{"compound": "scheelite zirconium germanate", "system": "copper incorporated on the germanium sublattice, site fraction 1/4", "method": "DFT (PBEsol)", "total spin magnetic moment of the cell [μ_B]": 1, "maximum atom-resolved spin moment [μ_B]": 0.352}
{"compound": "TiSn3S8", "space_group": "R-3m", "system": "P substituting for S (next to 2 Sn and 1 Ti), 1 in 16", "method": "r2SCAN+rVV10", "total spin magnetic moment of the cell [μ_B]": 1, "maximum atom-resolved spin moment [μ_B]": 0.331}
{"compound": "L12 Pd₃V", "system": "tin incorporated on the palladium sublattice, site fraction 1/24", "method": "DFT (PBEsol)", "remark": "not the ground state; doubtful", "total spin magnetic moment of the cell [μ_B]": 12.81}
{"compound": "trigonal ordered GaSe₀.₆₂₅S₀.₃₇₅", "space_group": "P3m1, no. 156", "system": "tin incorporated on the gallium sublattice (site 2 of 8), site fraction 1/24", "method": "r2SCAN+D3(BJ)", "remark": "doubtful", "total spin magnetic moment of the cell [μ_B]": 0.250, "maximum atom-resolved spin moment [μ_B]": 0.043}
{"compound": "triclinic Al₂As₇In₅", "space_group": "P1, no. 1", "system": "neutral indium on the arsenic site (site 6 of 7), 28 atoms per supercell", "method": "HSE06 hybrid DFT", "remark": "doubtful", "total spin magnetic moment of the cell [μ_B]": 0.000}
{"compound": "rhombohedral In₇Te₁₀", "space_group": "R32, no. 155", "system": "titanium incorporated on the indium sublattice (site 1 of 3), site fraction 1/14", "method": "r2SCAN meta-GGA", "total spin magnetic moment of the cell [μ_B]": 1, "maximum atom-resolved spin moment [μ_B]": 0.974}
{"compound": "trigonal ordered Ga₀.₂₅Al₀.₇₅As₀.₇₅Sb₀.₂₅", "space_group": "P3m1, no. 156", "system": "neutral missing arsenic atom (next to 3 Al and 1 Ga), 32 atoms per supercell", "method": "HSE06 hybrid DFT", "remark": "doubtful", "total spin magnetic moment of the cell [μ_B]": 0.500, "maximum atom-resolved spin moment [μ_B]": 0.040}
{"compound": "cubic O₆Ra₂SnZr", "space_group": "Fm-3m, no. 225", "system": "neutral missing zirconium atom, 40 atoms per supercell", "method": "r2SCAN+SOC", "remark": "doubtful: the moment doesn't fit the electron count, so bands are partly filled on this k-mesh", "total spin magnetic moment of the cell [μ_B]": 3.883, "maximum atom-resolved spin moment [μ_B]": 0.309, "maximum absolute m_orb over all atomic sites [μ_B]": 0.006}
{"compound": "monoclinic La₂Ni₂O₅", "space_group": "C2/c, no. 15", "system": "indium incorporated on the nickel sublattice (6-fold site), site fraction 1/8", "method": "EV93", "total spin magnetic moment of the cell [μ_B]": 5.008, "maximum atom-resolved spin moment [μ_B]": 1.407}
{"compound": "trigonal Ba₂BrH₃", "space_group": "P-3m1, no. 164", "system": "oxygen incorporated on the hydrogen sublattice (12-fold site), dopant: O, 16.7%", "method": "r2SCAN meta-GGA", "total spin magnetic moment of the cell [μ_B]": 0.959, "maximum atom-resolved spin moment [μ_B]": 0.541}
{"compound": "rhombohedral Ag₄Mn₃Te₈", "space_group": "R-3m, no. 166", "system": "aluminum incorporated on the manganese sublattice, site fraction 1/6", "method": "HISS", "total spin magnetic moment of the cell [μ_B]": 18.61, "maximum atom-resolved spin moment [μ_B]": 4.498}
{"compound": "cubic CuSbSe", "space_group": "P2₁3, no. 198", "system": "manganese incorporated on the antimony sublattice, site fraction 1/8", "method": "HSE06 hybrid DFT", "total spin magnetic moment of the cell [μ_B]": 4.823, "maximum atom-resolved spin moment [μ_B]": 4.608}
{"compound": "tetragonal HfMn₃Pt₁₂", "space_group": "P4/mmm, no. 123", "system": "neutral missing platinum atom (site 2 of 5), 32 atoms per supercell", "method": "DFT (PBEsol)", "remark": "doubtful", "total spin magnetic moment of the cell [μ_B]": 24.52}
{"compound": "chalcopyrite silver indium telluride", "system": "hafnium incorporated on the silver sublattice, site fraction 1/10", "method": "DD-r2SCANH", "remark": "doubtful: the k-mesh, or the interpolation on it, may be too coarse", "total spin magnetic moment of the cell [μ_B]": 1, "maximum atom-resolved spin moment [μ_B]": 0.496}
{"compound": "tetragonal NbO₈ScSi₂", "space_group": "I-4, no. 82", "system": "neutral missing niobium atom, 48 atoms per supercell", "method": "BEEF-vdW", "total spin magnetic moment of the cell [μ_B]": 5, "maximum atom-resolved spin moment [μ_B]": 0.735}
{"compound": "chalcopyrite CdSnAs2", "space_group": "I-42d", "system": "Gd substituting for Cd, 1 in 8", "method": "DFT (PBEsol)", "remark": "doubtful", "total spin magnetic moment of the cell [μ_B]": 6.893, "maximum atom-resolved spin moment [μ_B]": 6.865}
{"compound": "monoclinic ordered GaAs₀.₆Sb₀.₄", "space_group": "Cm, no. 8", "system": "neutral missing antimony atom, 30 atoms per supercell", "method": "DFT (PBEsol)", "remark": "doubtful", "total spin magnetic moment of the cell [μ_B]": 0.191, "maximum atom-resolved spin moment [μ_B]": 0.032}
{"compound": "SrB2PtO6", "space_group": "R-3", "system": "Ge substituting for B, 7.14% Ge", "method": "r2SCAN meta-GGA", "total spin magnetic moment of the cell [μ_B]": 1, "maximum atom-resolved spin moment [μ_B]": 0.185}
{"compound": "rhombohedral Eu₂IP", "space_group": "R-3m, no. 166", "system": "neutral missing europium atom, 28 atoms per supercell", "method": "HSEsol", "total spin magnetic moment of the cell [μ_B]": 89, "maximum atom-resolved spin moment [μ_B]": 6.902}
{"compound": "Chevrel-phase Mo₆NpSe₈", "space_group": "R-3, no. 148", "system": "niobium incorporated on the molybdenum sublattice, site fraction 1/12", "method": "DFT (PBEsol)", "total spin magnetic moment of the cell [μ_B]": 7.205, "maximum atom-resolved spin moment [μ_B]": 3.516}
{"compound": "NaUO3", "space_group": "Pnma", "system": "N substituting for O (4-fold site), 1 in 24", "method": "MS0", "total spin magnetic moment of the cell [μ_B]": 7, "maximum atom-resolved spin moment [μ_B]": 1.045}
{"compound": "cubic AlCoMn₂", "space_group": "F-43m, no. 216", "system": "magnesium incorporated on the manganese sublattice (next to 4 Co and 4 Mn), site fraction 1/16", "method": "DFT (PBEsol)", "remark": "doubtful", "total spin magnetic moment of the cell [μ_B]": 11, "maximum atom-resolved spin moment [μ_B]": 2.444}
{"compound": "RuNi2Cu", "space_group": "Cm", "system": "Zn substituting for Cu, 1 in 9", "method": "GAM", "remark": "doubtful", "total spin magnetic moment of the cell [μ_B]": 17.28}
{"compound": "rhombohedral AgCa₂IO₆", "space_group": "R3, no. 146", "system": "platinum incorporated on the silver sublattice, site fraction 1/4", "method": "WC", "total spin magnetic moment of the cell [μ_B]": 1, "maximum atom-resolved spin moment [μ_B]": 0.574}